[r2SCAN meta-GGA] tetragonal Y2Fe2O5F2 (space group I4_1/amd): ΔE_f = -2.89 eV atom⁻¹
[r2SCAN meta-GGA] rhombohedral ThZr2Fe9 (space group R-3m): magnetic moment per atom = 1.51 μB per atom
[r2SCAN meta-GGA] LiCaNdF6 (space group P3): modulus of elasticity in shear = 40 GPa, Young's modulus of elasticity = 102 GPa
[r2SCAN+rVV10] monoclinic Ag2Zn2O3(O2) (space group C2): V/N = 13.0 Å^3/atom
[r2SCAN meta-GGA] K2CoO3 (space group P21/m): mass density = 2.98 g/cm3, signed distance to the hull of all other phases (positive above) = 19 meV atom⁻¹, cohesion energy = 3.97 eV atom⁻¹
[r2SCAN meta-GGA] cubic Mn2TiAl (space group Fm-3m), (100) surface: E_surf = 1.76 J m-2
[r2SCAN meta-GGA] tetragonal Mn2FeCuN (space group P4/mmm): ΔE_f = -0.21 eV atom⁻¹
[DFT (PBEsol)] cubic V3Co9Si4 (space group Pm-3m): ΔE_f = -0.44 eV atom⁻¹
[r2SCAN meta-GGA] CuW2O6 (space group P-1): ΔE_f = -1.98 eV atom⁻¹
[r2SCAN meta-GGA] monoclinic FeO2 (space group C2/m): ΔE_f = -1.26 eV atom⁻¹
[r2SCAN meta-GGA] rhombohedral Sc2WB6 (space group R-3m): mass density = 6.75 g/cm3, signed distance to the hull of all other phases (positive above) = -104 meV atom⁻¹, cohesion energy = 6.76 eV atom⁻¹, DOS at E_F = 0.08 per eV per atom
[DFT (PBEsol)] rhombohedral AgGaS2 (space group R-3m), (10-17) surface (remark: perhaps lowered by a distortion): E_surf = 0.26 J m-2
[r2SCAN+rVV10] rhombohedral TiCu4As2P2 (space group R-3m): V/N = 15.1 Å^3/atom
[r2SCAN meta-GGA] tetragonal Cu2RhIrRe2S8 (space group I-4), (100) surface (remark: may be polar): E_surf = 0.90 J m-2
[r2SCAN+U] rhombohedral CaFeSn(PO4)3 (space group R3c): magnetic moment per atom = 0.00 μB per atom
[r2SCAN+rVV10] monoclinic Hf2MoO7 (space group P2_1/c): mass density = 8.01 g/cm3, signed distance to the hull of all other phases (positive above) = 53 meV atom⁻¹, cohesion energy = 7.04 eV atom⁻¹
[r2SCAN meta-GGA] triclinic SrSc2SiO6 (space group P-1): mass density = 3.95 g/cm3, signed distance to the hull of all other phases (positive above) = 81 meV atom⁻¹, cohesion energy = 6.64 eV atom⁻¹
[HSE06 hybrid DFT] hexagonal Li6LaAs3 (space group P6_3mc): computed energy band gap = 0.75 eV
[r2SCAN+rVV10] C3Sb5As (space group R-3m): magnetic moment per atom = 0.00 μB per atom
[r2SCAN meta-GGA] orthorhombic TiMnSi (space group Pnma), (112) surface: E_surf = 2.04 J m-2
[r2SCAN+rVV10] AlSnTaO6 (space group P21): V/N = 10.6 Å^3/atom
[r2SCAN meta-GGA] trigonal CuGe3 (space group P-3m1): mass density = 5.89 g/cm3, signed distance to the hull of all other phases (positive above) = 22 meV atom⁻¹, cohesion energy = 3.86 eV atom⁻¹, DOS at E_F = 0.10 per eV per atom
[r2SCAN+U fit to orders] MgV3O4 (space group Pm-3m), transition: Néel: θ_CW (fit to energies of magnetic configurations) = -1641 K
[r2SCAN+rVV10] monoclinic NbNi3Se5 (space group P2_1/m): ΔE_f = -0.53 eV atom⁻¹